Calculated properties

Crystal	System	Method	Remark	Result
a-In–Ga–Zn–O with cation ratio In:Ga:Zn = 1:3:6	O atom (bonded to 1 In and 2 Zn; 3.98 Å from the defect) at interstitial H (charge -1; as a hydroxyl; nearest metals Zn at 2.3 Å, Zn at 2.5 Å, Ga at 2.6 Å, Ga at 2.6 Å and Zn at 2.7 Å)	DFT (r2SCAN)	such values missed their lab check; a learned potential made the glass; it may ionize in a larger cell; metals trap two of the electrons, and in HSE06 such forms are almost never as stable as charge +1	quadrupole coupling C_Q of ¹⁷O 5.26 MHz; field-gradient asymmetry η 0.27
amorphous In-Zn oxide (In:Zn = 1:2)	O atom (bonded to 1 In and 3 Zn; 3.00 Å from the defect) at an O vacancy (charge 0; the missing O was bonded to 4 Zn; nearest metals Zn at 1.4 Å, Zn at 1.6 Å, Zn at 1.7 Å, Zn at 2.3 Å and Zn at 3.1 Å)	DFT (r2SCAN)	such values missed their lab check; a learned potential made the glass	quadrupole coupling C_Q of ¹⁷O -2.96 MHz; field-gradient asymmetry η 0.47
non-crystalline Ga2O3	O atom (bonded to 3 Ga; 3.48 Å from the defect) at interstitial H (charge +1; as a hydroxyl; nearest metals Ga at 2.5 Å, Ga at 2.5 Å, Ga at 2.8 Å, Ga at 2.9 Å and Ga at 3.2 Å)	DFT (r2SCAN)	such values missed their lab check; a learned potential made the glass; includes a lasting rearrangement of the glass	quadrupole coupling C_Q of ¹⁷O 6.13 MHz; field-gradient asymmetry η 0.34
a-In–Ga–Zn–O with cation ratio In:Ga:Zn = 3:2:1	O atom (bonded to 3 In and 1 Ga at 1.87 to 2.31 Å), melt-quench model no. 5, without defects	DFT (r2SCAN)	such values missed their lab check; a learned potential made the glass; the sign means little, as η is near 1	quadrupole coupling C_Q of ¹⁷O -1.92 MHz; field-gradient asymmetry η 0.98
amorphous In-Ga-O with In:Ga = 2:1	O atom (of a hydroxyl; neighbours In at 2.18 Å (which has 6 O), Ga at 2.24 Å (6 O), In at 2.25 Å (6 O); H at 0.979 Å; 0.98 Å from the defect) at interstitial H (charge +1; as a hydroxyl; nearest metals Ga at 2.6 Å, In at 2.7 Å, In at 2.8 Å, In at 2.8 Å and Ga at 3.1 Å)	LAK on r2SCAN geometries	such values missed their lab check; a learned potential made the glass	quadrupole coupling C_Q of ¹⁷O -6.17 MHz; field-gradient asymmetry η 0.57
non-crystalline In2O3	O atom (bonded to 4 In; 3.86 Å from the defect) at an O vacancy (charge +2; the missing O was bonded to 3 In; nearest metals In at 2.3 Å, In at 2.3 Å, In at 2.6 Å, In at 3.0 Å and In at 3.5 Å)	DFT (r2SCAN)	such values missed their lab check; a learned potential made the glass; includes a lasting rearrangement of the glass	quadrupole coupling C_Q of ¹⁷O -2.73 MHz; field-gradient asymmetry η 0.79
amorphous In-Zn-O with In:Zn = 5:1	O atom (bonded to 4 In; 1.77 Å from the defect) at interstitial H (charge -1; as a hydroxyl; nearest metals Zn at 2.5 Å, In at 2.6 Å, In at 2.6 Å, In at 2.7 Å and In at 3.1 Å)	HSE06 on r2SCAN geometries	such values missed their lab check; a learned potential made the glass; it may ionize in a larger cell; metals trap two of the electrons, and in HSE06 such forms are almost never as stable as charge +1; includes a lasting rearrangement of the glass	quadrupole coupling C_Q of ¹⁷O -2.94 MHz
amorphous Ga-Zn-O with Ga:Zn = 2:1	O atom (bonded to 1 Ga and 2 Zn; 3.71 Å from the defect) at an O vacancy (charge 0; the missing O was bonded to 2 Ga and 1 Zn; nearest metals Zn at 1.3 Å, Ga at 1.6 Å, Ga at 2.8 Å, Ga at 3.2 Å and Ga at 3.5 Å)	DFT (r2SCAN)	such values missed their lab check; a learned potential made the glass; includes a lasting rearrangement of the glass	quadrupole coupling C_Q of ¹⁷O 4.40 MHz; field-gradient asymmetry η 0.68
amorphous In-Zn-O with In:Zn = 2:1	O atom (bonded to 2 In and 1 Zn at 1.93 to 2.12 Å) (the higher in coupling of 2 such), melt-quench model no. 8, without defects	DFT (r2SCAN)	such values missed their lab check; a learned potential made the glass	quadrupole coupling C_Q of ¹⁷O 4.83 MHz; field-gradient asymmetry η 0.61
amorphous In-Ga-Zn oxide (In:Ga:Zn = 1:4:1)	O atom (bonded to 2 Ga and 1 Zn; 2.69 Å from the defect) at an O vacancy (charge 0; the missing O was bonded to 3 Ga; nearest metals Ga at 1.5 Å, Ga at 1.6 Å, Ga at 2.6 Å, Ga at 3.5 Å and Zn at 3.5 Å)	DFT (r2SCAN)	such values missed their lab check; a learned potential made the glass; the sign means little, as η is near 1	quadrupole coupling C_Q of ¹⁷O 4.26 MHz; field-gradient asymmetry η 0.98
a-In–Ga–Zn–O with cation ratio In:Ga:Zn = 3:1:1	O atom (bonded to 1 In, 1 Ga and 1 Zn; 3.72 Å from the defect) at an O vacancy with one H 3.6 Å away (charge -1; as H on metal; the missing O was bonded to 2 In and 1 Zn; the metals nearest to the vacant site are In at 1.6 Å, In at 2.1 Å, In at 2.2 Å, Zn at 2.6 Å and Zn at 3.1 Å)	HSE06 on r2SCAN geometries	such values missed their lab check; a learned potential made the glass; it may ionize in a larger cell; metals trap two of the electrons, and in HSE06 such forms are almost never as stable as charge +1	quadrupole coupling C_Q of ¹⁷O 4.30 MHz
amorphous In-Ga oxide (In:Ga = 1:2)	O atom (bonded to 1 In and 2 Ga; 3.83 Å from the defect) at an O vacancy (charge 0; the missing O was bonded to 1 In and 2 Ga; nearest metals Ga at 1.6 Å, In at 1.7 Å, Ga at 1.9 Å, Ga at 3.0 Å and Ga at 3.4 Å)	DFT (r2SCAN)	such values missed their lab check; a learned potential made the glass	quadrupole coupling C_Q of ¹⁷O 5.23 MHz; field-gradient asymmetry η 0.83